Formula; Space group; Theory; Volume [Å³/atom]
thallium silver niobium sulfide (Tl2AgNbS4); Fddd, #70; r2SCAN+rVV10; 26.6
Sc5S7; C2/m; r2SCAN+rVV10; 19.1